Calculated properties

ScMo6S8 (11-20) surface (R-3, rhombohedral) by r2SCAN → work function Φ 5.26 eV
Li2MgPt (100) surface (Fm-3m, cubic) by PBE → work function Φ 2.82 eV
hexagonal close-packed osmium (0001) surface by r2SCAN → work function Φ 5.34 eV; vs experiment: work function 5.59 eV (single crystal, (0001) face)
ThNi (10-1) surface (P21/m, monoclinic), NSP calculation by PBE → work function Φ 3.05 eV
TlHf3S6 (P-62m), (0001) surface, another cut by r2SCAN → work function Φ 2.56 eV
ScAu2Ga (111) surface (Fm-3m, cubic) by r2SCAN+rVV10 → work function Φ 4.74 eV
AcGaGe (112) surface (I-4m2, tetragonal) by r2SCAN → work function Φ 3.51 eV
La4Cu2S3 (P-3m1), (10-13) surface by PBE → work function Φ 3.30 eV
LaCoSi2 (Cmcm), (131) surface by r2SCAN → work function Φ 3.46 eV
CsCl-type YTl (210) surface (Pm-3m, cubic) by PBE → work function Φ 3.47 eV
Cs2Lu6In9 (001) surface (Cmmm, orthorhombic) by PBE → work function Φ 1.36 eV
B2 PdBe (Pm-3m), (101) surface by PBE → work function Φ 5.03 eV
SrAu3Ge (P4/nmm), (201) surface by PBE → work function Φ 3.81 eV
LiY2Ru (Fm-3m), (110) surface by r2SCAN+rVV10 → work function Φ 3.46 eV
δ-NiIn (Pm-3m), (110) surface, no spin by r2SCAN+rVV10 → work function Φ 4.63 eV
Ba2Pd2Sn (110) surface (C2/c, monoclinic) by r2SCAN → work function Φ 1.82 eV
LaNiSb2 (102) surface (P4/nmm, tetragonal), NSP calculation by r2SCAN+rVV10 → work function Φ 3.95 eV
BaLaSnS (111) surface (Cmcm, orthorhombic) by r2SCAN → work function Φ 2.67 eV
CsLa3SbTe (001) surface (Immm, orthorhombic) by PBE → work function Φ 2.28 eV
La3TiSb5 (11-20) surface (P63/mcm, hexagonal) by r2SCAN+rVV10 → work function Φ 3.38 eV
La3Ta2N6 (001) surface (I4/mmm, tetragonal) by r2SCAN → work function Φ 1.77 eV
Pa3Bi (101) surface (I4/mmm, tetragonal) by r2SCAN+rVV10 → work function Φ 3.83 eV
LiLu2Os (110) surface (Fm-3m, cubic) by r2SCAN → work function Φ 3.59 eV
LiPaRh2 (110) surface (Fm-3m, cubic) by r2SCAN → work function Φ 3.54 eV
CrIr (100) surface (Pmma, orthorhombic), NSP calculation by PBE → work function Φ 4.91 eV
CuAu-I-type MnNi (110) surface by PBE → work function Φ 4.32 eV
CaPdH (101) surface (P4/mmm, tetragonal) by r2SCAN → work function Φ 3.17 eV
Nb2CN (10-14) surface (R-3m, rhombohedral) by PBE → work function Φ 3.43 eV
tetragonal Mo2B (I4/mcm), (112) surface by PBE → work function Φ 3.93 eV
YScGe2 (111) surface (Pmmn, orthorhombic) by r2SCAN → work function Φ 3.90 eV
Li2Ir (10-10) surface (P6/mmm, hexagonal) by PBE → work function Φ 3.23 eV
TiTc (110) surface (Pm-3m, cubic) by PBE → work function Φ 4.48 eV